We ran r2SCAN+rVV10 on NiMo6Te6 (C2/m) and found that its interlayer sliding barrier is 0.00 meV/Å^2 and its sliding energy barrier (higher value if there are two interlayer gaps) is 0.00 meV/Å^2.